Computed values

CO on the (110) surface of molybdenum precovered with 8.9 chlorine atoms per nm², surface cell area 1.12 nm²
functional: rev-vdW-DF2
remark: this method missed its lab check on clean surfaces
adsorption energy, with more negative values meaning stronger binding: -1.11 eV
E_ads − E_ads(clean surface), positive if weaker: 0.86 eV

O vacancy with added 2 H near the interface of amorphous Al2O3 on SnO(001), in the SnO, 2.7 Å away from interface 1
functional: HSE06+D3(BJ)
remark: one site in one model; includes a wider rearrangement of the stack; a lower state of another sort isn't counted; the passivant doesn't stay bonded at the defect; not checked against measurements
binding energy (positive if bound) relative to 2 separate atoms of interstitial H 5.3 Å into the SnO (Fermi level at the VBM of SnO): 1.47 eV
binding energy (positive if bound) relative to 2 separate atoms of interstitial H 5.3 Å into the SnO (Fermi level at mid-gap of SnO): 1.59 eV
binding energy (positive if bound) relative to 2 separate atoms of interstitial H 5.3 Å into the SnO (Fermi level at the CBM of SnO): 1.71 eV

monoclinic HfO2 (space group P21/c), Zr on Hf's site next to interstitial Cu, charge +1
functional: r²SCAN
Bader atomic charge at a single O site (distance to defect centre: 3.8 Å): -1.30 e
Bader atomic charge at a single Hf site (distance to defect centre: 4.1 Å): 2.65 e

amorphous 1:4:1 indium-gallium-zinc oxide, O atom (bonded to 1 In and 2 Ga; 2.59 Å from the defect) at interstitial H (charge -1; as a hydroxyl; nearest metals Ga at 2.2 Å, Ga at 2.7 Å, Ga at 2.7 Å, Ga at 2.8 Å and In at 3.0 Å)
functional: LAK on r2SCAN geometries
remark: such values missed their lab check; a learned potential made the glass; metals trap two of the electrons, and in HSE06 such forms are almost never as stable as charge +1; includes a lasting rearrangement of the glass
oxygen-17 quadrupolar coupling C_Q: 6.10 MHz

α-cristobalite SiO₂(101) with 4.9 Si-CH₃ per nm², etch step (*O)3Si(CH3) + HF(g) + NH3(g) → (*O)3SiF + CH4(g) + NH3(g) (HF replacing CH3, with NH3 as the proton's relay), 1.63 nm² surface cell
functional: HSE06-D3(BJ)//r2SCAN+rVV10 with a ωB97M-V cluster correction
remark: not checked against measurements
E_coads (both molecules before reaction, negative when bound): -0.87 eV
E_rxn (non-interacting products minus non-interacting reactants): -1.56 eV
reaction energy from separated reactants to adsorbed products: -1.96 eV
ΔE for desorbing both volatile reaction products: 0.40 eV

InAs (space group No. 216), constant hydrostatic P = −2 GPa, tension ∥ [111], other σij relaxed, σ and ε referenced to the state under P alone
functional: PBEsol
tensile stress (true) at 15% extension: 7.89 GPa
tensile stress (true) at 16.2% extension: 7.75 GPa
tensile stress (true) at 17.5% extension: 7.42 GPa

monoclinic ZrO₂, complex of a Cl dopant on an O site and a Ca dopant on a Zr site, charge -2, spin 1/2, on the O site with 3 Zr at a mean 2.09 Å, about C1 symmetry, nucleus: Ca with 6 O at 2.21 to 2.45 Å and 1 Cl at 2.66 Å, part of the defect, 3.63 Å from the atom with the most spin
functional: HSE06
remark: the isotropic part lacks core polarization
Ca-43 hyperfine principal value with the smallest modulus: 0.08 MHz
principal ⁴³Ca hyperfine coupling of middle magnitude: 0.14 MHz
largest-magnitude principal value of the ⁴³Ca hyperfine tensor: 0.25 MHz

ordered In₀.₂₅Al₀.₇₅As (space group No. 215), Mg dopant on an Al site, alloy with an ordered atomic arrangement
functional: r2SCAN with HSE06 band edges
remark: this method missed its lab check
upper limit of the stable charge-state range: 0.00 e
lowest value of q among the stable charge states: -1 e

In4AsP3 (space group P-43m), Br on P's site, an ordered alloy
functional: DD-RSH-CAM + a hydrogenic model with r2SCAN's band mass
(+/2+) charge transition level above the VBM: 1.15 eV
(+/2+) charge transition level below the CBM: 0.03 eV
(0/+) charge transition level above the VBM: 1.18 eV
(0/+) charge transition level below the CBM: 0.00 eV

N on Si's site with added H near the interface of HfO2 on Si(001), 2.1 Å into the Si from interface 1, the upper (001) face of Si against HfO2
functional: TASK
remark: one site in one model; shallow levels aren't counted; includes a wider rearrangement of the stack
charge state stable for all Fermi levels in the Si band gap: 0.00 e

clean (111)-oriented Cu₂O surface, surface Cu atom (bonded to O; 3.2 Å below the adsorbate-free surface's top heavy atom; one of 6 alike) beside reacted AlMe3 (split into CH3Al (on O), CH3 (on O) and CH3CuO (with CuO from the slab, with no bond to the surface)), adsorbed at an areal density of 0.81/nm²
functional: r2SCAN ΔSCF on r2SCAN+rVV10 geometries
remark: its lab check passed, but had no case like this; another termination may be more stable; the surface is metastable, as it has a lower form; includes a rearrangement of the slab; its calibration, in a metal, may not carry over; other products may be lower; less sure for a transition metal in a compound
Cu 2p3/2 binding energy (referenced to the vacuum level of the adsorbate-free surface, calibrated to one measured line): 937.33 eV

bilayer of GaSe-type GaInSe2 (Se-Ga-In-Se from the bottom) on SnSe2 sliding from AbC AccA to AbC BaaB stacking, registry given bottom first, anions in caps, strained to a shared lattice constant a
functional: LDA
remark: not checked against measurements
maximum interlayer shear stress for sliding out of AbC AccA stacking: 361 MPa